| crystal | case | functional | result |
|---|---|---|---|
| an isolated pair of neutral Cr and Ga atoms | lowest electronic state found, spin-unrestricted | scalar-relativistic r²SCAN | expectation value of S² (0.6 Å apart) 0.76; expectation value of S² (0.7 Å apart) 0.76; expectation value of S² (0.8 Å apart) 0.76; expectation value of S² (0.9 Å apart) 0.76; expectation value of S² (1 Å apart) 0.81; expectation value of S² (1.1 Å apart) 0.80 |
| isolated neutral N–Xe diatomic system | for the lowest-energy unrestricted determinant found | scalar-relativistic r²SCAN | expectation value of S² (0.5 Å apart) 0.76; expectation value of S² (0.6 Å apart) 0.76; expectation value of S² (0.7 Å apart) 0.75; expectation value of S² (0.8 Å apart) 0.75; expectation value of S² (0.9 Å apart) 0.75; expectation value of S² (1 Å apart) 0.75 |
| isolated neutral H–I diatomic system | for the lowest-energy unrestricted determinant found | scalar-relativistic r²SCAN | expectation value of S² (0.05 Å apart) 0.00; expectation value of S² (0.07 Å apart) 0.00; expectation value of S² (0.1 Å apart) 0.00; expectation value of S² (0.125 Å apart) 0.00; expectation value of S² (0.15 Å apart) 0.00; expectation value of S² (0.2 Å apart) 0.00 |
| isolated neutral Fe–Au diatomic system | for the lowest-energy unrestricted determinant found | scalar-relativistic r²SCAN | expectation value of S² (0.35 Å apart) 0.75; expectation value of S² (0.4 Å apart) 0.76; expectation value of S² (0.45 Å apart) 0.76; expectation value of S² (0.5 Å apart) 0.76; expectation value of S² (0.6 Å apart) 3.76; expectation value of S² (0.7 Å apart) 3.76 |
| isolated neutral Ar–Ag diatomic system | for the lowest-energy unrestricted determinant found | scalar-relativistic r²SCAN | expectation value of S² (0.25 Å apart) 0.76; expectation value of S² (0.3 Å apart) 0.76; expectation value of S² (0.35 Å apart) 3.76; expectation value of S² (0.4 Å apart) 0.75; expectation value of S² (0.45 Å apart) 0.75; expectation value of S² (0.5 Å apart) 0.76 |
| an isolated pair of neutral S and Sc atoms | lowest electronic state found, spin-unrestricted | scalar-relativistic r²SCAN | expectation value of S² (1.6 Å apart) 0.75; expectation value of S² (1.8 Å apart) 0.75; expectation value of S² (2 Å apart) 0.75 |
| an isolated pair of neutral Be and Ag atoms | lowest electronic state found, spin-unrestricted | scalar-relativistic r²SCAN | expectation value of S² (1.5 Å apart) 0.77; expectation value of S² (1.6 Å apart) 0.77; expectation value of S² (1.8 Å apart) 0.77; expectation value of S² (2 Å apart) 0.77 |
| isolated neutral In–Ta diatomic system | for the lowest-energy unrestricted determinant found | scalar-relativistic r²SCAN | expectation value of S² (0.4 Å apart) 3.03; expectation value of S² (0.45 Å apart) 2.03; expectation value of S² (0.5 Å apart) 2.01; expectation value of S² (0.6 Å apart) 2.02; expectation value of S² (0.7 Å apart) 2.02; expectation value of S² (0.8 Å apart) 2.02 |
| an isolated pair of neutral O and Pt atoms | lowest electronic state found, spin-unrestricted | scalar-relativistic r²SCAN | expectation value of S² (0.2 Å apart) 0.00; expectation value of S² (0.25 Å apart) 0.00; expectation value of S² (0.3 Å apart) 0.00; expectation value of S² (0.35 Å apart) 2.01; expectation value of S² (0.4 Å apart) 2.01; expectation value of S² (0.45 Å apart) 2.01 |
| isolated neutral W–Tl diatomic system | for the lowest-energy unrestricted determinant found | scalar-relativistic r²SCAN | expectation value of S² (1.6 Å apart) 3.98; expectation value of S² (1.8 Å apart) 3.96; expectation value of S² (2 Å apart) 8.91; expectation value of S² (2.2 Å apart) 9.01; expectation value of S² (2.4 Å apart) 8.79; expectation value of S² (2.6 Å apart) 8.78 |
| isolated neutral Rh–Ir diatomic system | for the lowest-energy unrestricted determinant found | scalar-relativistic r²SCAN | expectation value of S² (0.4 Å apart) 6.01; expectation value of S² (0.45 Å apart) 2.41; expectation value of S² (0.5 Å apart) 2.02; expectation value of S² (0.6 Å apart) 6.01; expectation value of S² (0.7 Å apart) 2.63; expectation value of S² (0.8 Å apart) 2.20 |
| isolated neutral Mn–Sb diatomic system | for the lowest-energy unrestricted determinant found | scalar-relativistic r²SCAN | expectation value of S² (0.7 Å apart) 2.02; expectation value of S² (0.8 Å apart) 2.02; expectation value of S² (0.9 Å apart) 2.01; expectation value of S² (1 Å apart) 2.02; expectation value of S² (1.1 Å apart) 2.04; expectation value of S² (1.2 Å apart) 6.01 |